Si5C (I-4m2), at 5 GPa / GFN1-xTB (tight binding) / volume: 17.2 Å^3/atom
Cs3RbAu2P2 (Pm) / r²SCAN / ρ: 5.683 g cm⁻³ / average nearest-neighbor distance: 3.007 Å / unit cell dimension a: 6.500 Å / b lattice parameter: 6.648 Å / c: 6.751 Å / β (conventional cell): 109.7 degrees
Zn6S5Se (#156) / r²SCAN / lowest optical-branch frequency at the BZ center (negative for an imaginary mode): 39.57 cm⁻¹ / orientation-averaged phonon thermal conductivity at 300 K: 18.56 W/mK / κL (⊥ c, 300 K): 20.42 W/mK / average lattice thermal conductivity of the isotopically pure crystal at 300 K: 19.58 W/mK
AlGa2In3P6 (#21), with the lattice vectors of In3Ga2AlAs6 / HSE06 / calculated energy band gap: 1.29 eV
Cs2AlF5 (cesium pentafluoroaluminate) (#123) / r²SCAN / calculated min. direct gap: 6.807 eV
In2AlMg (#119) / LDA / ΔEf: 0.00 eV atom⁻¹
BiCdLi (#216) / LDA / polycrystalline longitudinal sound velocity: 3.026 km/s / transverse wave speed cT in a polycrystalline solid: 1.605 km/s / elastic Debye temperature θD: 182.2 K
MoWTiTa (#99) / PET-OMat-S (machine-learned potential) / elastic stiffness constant C44: 17.18 GPa / Hill-averaged Poisson ratio: 0.430 / polycrystalline longitudinal sound velocity: 4.269 km/s / transverse wave speed cT in a polycrystalline solid: 1.499 km/s / elastic Debye temperature θD: 199.3 K